First-principles data

AlN, Y–N defect pair (Y_Al–N_i), charge +2, spin 1/2, about C1 symmetry, nucleus: N with 1 N at 1.19 Å, 1 Al at 1.88 Å and 1 Y at 2.35 Å, part of the defect and with the most spin; DD-PBE0 on HSE06 geometries; isotropic part of the nitrogen-14 hyperfine tensor: 15.7 MHz; dipolar hyperfine coupling T of ¹⁴N (A∥ = A_iso + 2T): 30.1 MHz; ¹⁴N NQCC: 4.74 MHz; Voronoi atomic spin population ρ: 0.528 electrons
GaN, Ru at the Ga position (Ru_Ga), charge -1, spin 2, about Cs symmetry, nucleus: N with 3 Ga at 1.90 Å and 1 Ru at 2.15 Å, 2.15 Å from the atom with the most spin, mean of 2 alike; PBEsol on HSE06 geometries (remark: the ground state is unsure); isotropic part of the nitrogen-14 hyperfine tensor: 4.23 MHz; dipolar hyperfine coupling T of ¹⁴N (A∥ = A_iso + 2T): 0.88 MHz; ¹⁴N NQCC: -0.71 MHz; Voronoi atomic spin population ρ: 0.189 electrons
cubic BN [F-43m, No. 216], Mn at the B position (Mn_B), charge 0, spin 2, about D2d symmetry, nucleus: N with 3 B at 1.50 to 1.54 Å and 1 Mn at 1.81 Å, 1.81 Å from the atom with the most spin, mean of 4 alike; HSE06 hybrid DFT (remark: the ground state is unsure); isotropic part of the nitrogen-14 hyperfine tensor: -0.54 MHz; dipolar hyperfine coupling T of ¹⁴N (A∥ = A_iso + 2T): 0.78 MHz; ¹⁴N NQCC: -1.68 MHz; quadrupolar asymmetry parameter ηQ: 0.07; Voronoi atomic spin population ρ: 0.054 electrons; p-projected spin magnetization within the atom's PAW sphere: 0.013 electrons